DFT-r2SCAN run on W₁₃Mn₃ (space group Amm2, orthorhombic) finished: spontaneous magnetization = 0.29 T, spin polarization of the density of states at the Fermi level = 35 %
DFT-r2SCAN run on EuBiO₂(NO₃) (space group Cm, monoclinic) finished: Eu-projected spin moment magnitude from a calculation with spin-orbit coupling = 6.45 μ_B, net μ_spin (SOC) = 6.97 μB per formula unit
DFT-r2SCAN run on Ti₄Nb₂Ge₃C₃ (space group C2/c, monoclinic) finished: mean Bader charge on titanium atoms = 1.52 e, mean Bader charge on niobium atoms = 1.38 e, mean Bader charge on germanium atoms = -0.98 e, mean Bader charge on carbon atoms = -1.97 e
DFT-r2SCAN run on Pb₂(CO₃)F₂ (space group Pbcn, orthorhombic) finished: zz component of the Pb electric-field-gradient tensor in its principal axis system = -8.40 ×10²¹ V/m², Pb quadrupolar asymmetry parameter ηQ = 0.90, zz component of the C electric-field-gradient tensor in its principal axis system = 2.89 ×10²¹ V/m², C quadrupolar asymmetry parameter ηQ = 0.09, zz component of the F electric-field-gradient tensor in its principal axis system = 2.23 ×10²¹ V/m², F quadrupolar asymmetry parameter ηQ = 0.72